Computed values

crystal, space group, system, method, remark, result
"Ge-substituted GaSb (F-43m, 3.12% Ge occupancy on the Ga site, 5.5×10²⁰ cm⁻³)", -, "neutral dopants in a periodic supercell, lattice constants fixed at the undoped r2SCAN+rVV10 values, without SOC", DFT-r2SCAN, the same calculation in HSE06 missed its lab check, "calculated shift in band-gap energy when the undoped host is given as many electrons, balanced by a uniform positive background charge 0.000 eV"
surface reaction MoO₂F₂_ads → MoOF₂_ads + O_ads on Mo(110) with 10.7 × 10¹⁴ cm⁻² of preadsorbed CO, -, in-plane cell area 1.12 nm², rev-vdW-DF2, "this method missed its lab check on clean surfaces' barriers; the layer rearranges into a higher form than its reference, and a lower one may exist; any barrier to entering the layer is left out", "Ea,app (from the gas-phase reactant) -1.30 eV"
cubic Dy₂O₃, -, "cobalt atom occupying a dysprosium lattice site, substitutional 8a site bonded to 6 O, mean bond length at the site 2.28 Å, chemical-potential limit that minimises the formation energy, μ_Co − μ_Co(elemental) = -1.86 eV, μ_Dy − μ_Dy(elemental) = -7.83 eV", r²SCAN with HSE06 band edges, an unsure finite-size correction; the guest's 4f shell is frozen; not checked against measurements, E_form at the VBM (q = -4) 20.81 eV
beta-Si₃N₄, -, "hafnium atom occupying a silicon lattice site complexed with a phosphorus atom occupying a silicon lattice site, charge 0, spin 1/2, about C1 symmetry, nucleus: N with 3 Si at 1.73 to 1.76 Å, 3.17 Å from the atom with the most spin", PBEsol on HSE06 geometries, this charge is never the stable one, isotropic hyperfine parameter A_iso of ¹⁴N 36.4 MHz; ¹⁴N dipolar HFCC A_dip (A∥ = A_iso + 2A_dip) 2.09 MHz; e²Qq/h (¹⁴N) -1.92 MHz; site spin magnetisation (Voronoi-cell integration) 0.069 electrons
cleavage of the Si–O bond by aqueous H₂F₃⁻ in the Si(OSiH₃)₃-OSiH₃ cluster model of SiO₂, -, "3 additional explicit water molecules, 1 M etchant, associative mechanism", ωB97M-V/C-PCM//B3LYP-D4, this method missed its lab check, Gibbs free energy barrier at 25 °C (largest rise from the reactants or any preceding minimum) 63.9 kJ/mol; base-10 logarithm of the per-bond Eyring rate in s⁻¹ at 25 °C and an etchant concentration of 1 mol L⁻¹ 1.6
amorphous indium gallium zinc oxide with an atomic ratio of In:Ga:Zn = 2:3:1, -, "O atom (neighbours Ga at 1.92 Å (which has 4 O), Ga at 1.99 Å (5 O), In at 2.29 Å (5 O), In at 2.49 Å (5 O); 2.53 Å from the defect) at an O vacancy (charge +2; the missing O was bonded to 2 In and 2 Ga; nearest metals Ga at 2.1 Å, In at 2.3 Å, Ga at 2.4 Å, In at 2.7 Å and Ga at 3.3 Å), broadening of 1 eV, energy axis shifted so the ZnO peak matches experiment", r²SCAN with half a core hole, not checked against measurements; a learned potential made the glass, cross section at the 1st of 2 maxima in the O K-edge NEXAFS spectrum 1.57 Mb; O K-edge XAS peak cross-section (peak 2 of 2) 0.88 Mb
amorphous form of InGaZnO₄, -, "O atom (neighbours Ga at 1.83 Å (which has 3 O), Ga at 1.87 Å (4 O), Zn at 2.12 Å (4 O); 2.51 Å from the defect) at an O vacancy holding one H (charge 0; as H on metal; the missing O was bonded to 1 In, 1 Ga and 2 Zn; nearest metals Zn at 2.0 Å, Zn at 2.0 Å, Ga at 2.5 Å, In at 2.6 Å and Ga at 3.3 Å)", DFT-r2SCAN, a learned potential made the glass; this form is never the stable one in HSE06, s-like net spin within the atom's PAW radius 0.007 electrons; atomic p spin population (PAW sphere) 0.084 electrons
vacuum-separated Hf₀.₅Zr₀.₅O₂ (010) slab containing 5 cation planes and constructed from the non-centrosymmetric orthorhombic structure (space group Pca2_1), -, "bare faces, alternately stacked Hf and Zr planes, polar direction parallel to c", r²SCAN+rVV10, not checked against measurements; it may have no barrier to the lower form; only metastable, magnitude of the relative cation–anion displacement along the surface normal in the middle of the slab 0.007 angstrom
"O adsorbed on clean Ag(100), coverage 0.8 nm⁻²", -, "reaction 1/2 O2(g) → O(surface), surface area of 1.33 nm² per cell", rev-vdW-DF2//r²SCAN+rVV10, r2SCAN+rVV10 missed its lab check, mean differential reaction energy over the range from zero to this coverage -0.79 eV
MgO, Fm-3m, "B on Mg's site, charge -1, B relaxed off the site", r²SCAN + T-matrix, not checked against measurements; the defect's scattering is probably a little low; a charged defect's resonance can depend on the cell's size, "frequency of the lowest phonon-scattering resonance, sharp or broad, determined from scattering phase shifts 4.8 THz"
α-cristobalite SiO2(101) with 4.9 single silanols per nm², -, "reaction O-H* + TiCp(NMe2)3 → O-Ti(C5H5)(NMe2)2* + HNMe2 (first ligand exchange), 1.63 nm² cell", rev-vdW-DF2//r²SCAN+rVV10, r2SCAN+rVV10 missed its lab check on barriers; a barrierless path may exist; a higher saddle may lie on the way; the saddle covers only a later part of the step, forward energy barrier from the beginning of the minimum-energy path 0.26 eV; energy of the transition state with respect to the infinitely separated reactants -0.97 eV
Ir(CH₂CHCH₂)₃_ads → Ir(CH₂CHCH₂)₂_ads + CH₂CHCH₂_ads on the Ir(211) slab (areal density of preadsorbed CH₂CHCH₂ = 2.2 nm⁻²), -, in-plane cell area 1.82 nm², optB88-vdW//rev-vdW-DF2, the same calculation in rev-vdW-DF2 missed its lab check on clean surfaces' barriers, "activation energy from the adsorbed reactant 0.19 eV; Ea,app (from the gas-phase reactant) -2.30 eV; coverage-induced shift of the transition-state energy from its clean-surface value, both relative to the gas phase 2.83 eV"
V_O near an interface of HfO₂/SiO₂/Si(001), -, "a-SiO₂, 2.3 Å from interface 3, the 2nd SiO₂/HfO₂ interface, site with 2 Si neighbours", DFT-HSE06, one site in one model; this method missed its lab check, "one third of the trace of the 29Si hyperfine tensor A, atom with the most spin, charge state +1 -1101.8 MHz"
"layered hexagonal AlN doped with 33.3 cat% Y, held flat", -, "pinned to the wurtzite polymorph's (0001) surface mesh, biaxial in-plane strain of +3%, cation disorder from a single Al₃₂Y₁₆N₄₈ SQS", r²SCAN+rVV10, the same calculation in HSE06 missed its lab check, calculated Eg (counting any defect levels) 1.8 eV
Ga3AlP4, P-43m, "Sb on Ga's site, an ordered alloy, with the pure elements as reservoirs", DFT-HSE06, not checked against measurements, "formation energy ΔEf with the Fermi level at the center of the bandgap 3.05 eV; energetically most favorable charge state, Fermi level halfway between VBM and CBM 1 e; E_form at the VBM (q = +2) 0.78 eV; E_form at the VBM (q = +1) 1.91 eV; E_form at the VBM (q = 0) 3.39 eV"
w-AlN, -, "zinc atom occupying an aluminum lattice site complexed with a nitrogen monovacancy, charge +1, spin 1/2, about Cs symmetry, nucleus: Al with 4 N at 1.84 to 1.90 Å, 3.14 Å from the atom with the most spin", r²SCAN on HSE06 geometries, the isotropic part lacks core polarization, a_iso(²⁷Al) 8.62 MHz; ²⁷Al dipolar hyperfine coupling b (A∥ = a_iso + 2b) 0.31 MHz
a-Ga-Zn-O (cation ratio Ga:Zn = 2:1), -, "O atom (bonded to 2 Ga and 1 Zn; 3.27 Å from the defect) at an O vacancy holding one H (charge -1; as H on metal; the missing O was bonded to 2 Ga and 1 Zn; nearest metals Zn at 1.8 Å, Ga at 1.8 Å, Ga at 2.4 Å, Ga at 3.0 Å and Ga at 3.2 Å)", DFT-r2SCAN, such values missed their lab check; a learned potential made the glass; it may ionize in a larger cell; metals trap two of the electrons, ¹⁷O QCC (C_Q) 4.19 MHz; electric field gradient asymmetry parameter 0.22
amorphous In-Ga-Zn oxide (In:Ga:Zn = 3:1:1), -, "In atom (bonded to 5 O; 3.67 Å from the defect) at an O vacancy with one H 2.8 Å away (charge -1; as H on metal; the missing O was bonded to 3 In; the metals nearest to the vacant site are In at 1.6 Å, In at 1.8 Å, In at 2.3 Å, In at 3.2 Å and Ga at 3.6 Å)", DFT-r2SCAN, "such values missed their lab check, which had only other elements; a learned potential made the glass; it may ionize in a larger cell; metals trap two of the electrons, and in HSE06 such forms are almost never as stable as charge +1", ¹¹⁵In quadrupole coupling C_Q (eQV_zz/h) 295 MHz; electric field gradient asymmetry parameter 0.36
wurtzite GaN, P63mc, "Cd on Ga's site next to P on N's site, charge 0, spin 1/2, about Cs symmetry, nucleus: Cd with 3 N at 2.12 to 2.13 Å and 1 P at 2.42 Å, part of the defect, 2.42 Å from the atom with the most spin", DD-PBE0 on HSE06 geometries, the isotropic part lacks core polarization, isotropic hyperfine parameter a(¹¹¹Cd) 276 MHz; axial hyperfine parameter b of ¹¹¹Cd (defined by A∥ = a + 2b) -75.6 MHz
I elimination from adsorbed SiBrI to adsorbed SiBr on Si-terminated ZrSi₂(021) (lattice axes c < a < b), -, -, rev-vdW-DF2, -, silicon-iodine distance in the activated complex (bond being broken) 3.00 angstrom; modulus of the imaginary harmonic frequency of the transition structure on a rigid slab 51 cm^-1; Bader charge on the adsorbate in the transition state (net) -0.54 e; E_ZPE(TS) − E_ZPE(IS) -0.01 eV
reaction Pt(CH3)3(Cp)* → Pt(CH3)3* + (Cp)* on Si-terminated PtSi(011) (axes b < a < c) precovered with 15.8 Si per nm², -, in-plane cell area 1.58 nm², RPBE//rev-vdW-DF2, the search may have missed a lower arrangement of the layer; DFT didn't follow the whole path, "Ea,app (from the gas-phase reactant) 1.15 eV"
"bare NiSi(010), in the setting Pnma, whose b is the shortest axis", -, "O atom (bonded to C; O-C 1.14 Å) of intact adsorbed Ni(CO)4, coverage 0.89 per nm²", PBEsol ΔSCF on r²SCAN+rVV10 geometries, "its lab check passed, but had no case like this; the thin slab distorts; the surface is metastable, as it has a lower form; partly dissociated, with a bond stretched by over 18%; at best metastable, as a reacted form is lower; a charge-transfer final state, so the main line may lie higher", "O 1s binding energy (referenced to the Fermi level, calibrated to one measured line) 533.21 eV"
AlNi, "Pm3̄m, cubic", lanthanum atom occupying a nickel lattice site, optB86b-vdW on r²SCAN geometries, not checked against measurements; may not be converged with the cell's size, solution energy of La relative to bulk La and bulk Ni 5.59 eV
one Sb atom on free-standing monolayer 1H-MoTe2 with one Mo vacancy, -, -, r²SCAN+rVV10, not checked against measurements; leaving the opening costs more, "permeation barrier across the sheet, referenced to the lowest-energy site 2.10 eV"
amorphous HfO2 on amorphous InGaZn4O7, -, O atom (bonded to 1 Ga at 1.88 Å and 3 Zn at 2.02 to 2.17 Å; 5.0 Å from the defect's centre; 5.8 Å into the amorphous InGaZn4O7 from the other interface) at an O vacancy (charge 0; 5.5 Å into the amorphous InGaZn4O7 from the interface) in a stack, HSE06 ΔSCF, atoms' shifts narrowly missed their lab check; one small model of the interface, core-level shift (CLS) of O 1s from its mean binding energy inside the pristine (defect-free) amorphous InGaZn₄O₇ 0.14 eV
"clean, distorted cubic TaN(100) surface", -, "surface Ta atom (bonded to 5 N, and to F of the adsorbate; 0.5 Å below the adsorbate-free surface's top heavy atom) beside reacted CH3F (split into CH3 (on Ta) and F (on Ta)), coverage 0.65 × 10¹⁴ cm⁻²", r²SCAN+rVV10, "the thin slab distorts; the surface is metastable, as it has a lower form; other products may be lower", shortest Ta–N bond length 2.14 angstrom; Ta-N bond length (max) 2.29 angstrom; length of the Ta-F bond to the adsorbed species 1.91 angstrom
amorphous indium gallium zinc oxide with an atomic ratio of In:Ga:Zn = 4:1:1, -, "Ga atom (bonded to 4 O; 2.97 Å from the defect) at interstitial H (charge -1; as H on metal; nearest metals In at 1.8 Å, Zn at 2.0 Å, In at 2.6 Å, Ga at 3.0 Å and Ga at 3.2 Å)", DFT-r2SCAN, such values missed their lab check; a learned potential made the glass; usually not the lowest form at this charge, ⁷¹Ga quadrupole coupling constant (C_Q) 13.8 MHz; electric field gradient asymmetry parameter 0.48
CH₃C(CH₃)OH* → CH₃C(CH₃)O* + H* on Pt(111), -, -, r²SCAN+rVV10//rev-vdW-DF2, the same calculation in rev-vdW-DF2 missed its lab check, activation energy from the adsorbed reactant 0.74 eV
amorphous indium gallium zinc oxide with an atomic ratio of In:Ga:Zn = 1:3:6, -, metal with a share of the trapped electrons at interstitial H (charge -1; with two electrons trapped on metals), LAK on r²SCAN geometries, "such values missed their lab check, which had only other elements; a learned potential made the glass; some sites may ionize in a larger cell; most sites include a lasting rearrangement of the glass; most sites are probably less stable than at charge +1", "mean abs(C_Q) of ¹¹⁵In over 17 sites where the atom is In 304 MHz; ¹¹⁵In nuclear quadrupole coupling constant C_Q (absolute value, minimum over 17 indium sites) 78 MHz; unsigned quadrupolar coupling C_Q of the ¹¹⁵In nucleus, greatest value among 17 sites where the species is In 441 MHz; standard deviation (1σ) of the magnitude of the ¹¹⁵In quadrupolar coupling constant C_Q over 17 In sites 97 MHz; 6-site mean of the magnitude of C_Q = eQV_zz/h for In-115 bound to 3 O 357 MHz; 10-site mean of the magnitude of C_Q = eQV_zz/h for In-115 bound to 4 O 295 MHz"
elementary step H₂* → 2 H* on the Si-terminated (111) surface of NiSi₂ bearing 13.0 preadsorbed Si per nm², -, in-plane cell area 1.15 nm², RPBE//rev-vdW-DF2, not checked against measurements, energy of reaction with all species adsorbed separately -0.54 eV
the reaction SiCl4* → SiCl3* + Cl* on Si-terminated IrSi(011) (axes b < a < c) precovered with 10.2 P per nm², -, 1.57 nm² cell, harmonic transition-state theory on optB88-vdW//rev-vdW-DF2, the same calculation in rev-vdW-DF2 missed its lab check on clean surfaces' barriers; DFT didn't follow the whole path, log₁₀ of the forward rate constant kf (s⁻¹) at 200 °C 5.1; log₁₀ of the forward rate constant kf (s⁻¹) at 300 °C 6.3; log₁₀ of the forward rate constant kf (s⁻¹) at 400 °C 7.2; log10 of the probability of reaction per surface impingement from the gas at 300 °C -5.7
wurtzite ZnO, -, "magnesium atom occupying a zinc lattice site complexed with a silicon atom occupying a zinc lattice site, charge +2, Cs symmetry, local vibrational mode: the 6th highest of 9 found about its light atoms, mainly a stretch of O-Mg, in a phonon gap", DFT-r2SCAN, "its lab check passed, but had no case like this; further local modes may be missing", ²⁸Si→³⁰Si isotope shift of the harmonic frequency for the defect's Si atom -0.3 cm^-1; harmonic isotopic frequency shift on replacing ²⁴Mg with ²⁶Mg at the defect's Mg site -4.1 cm^-1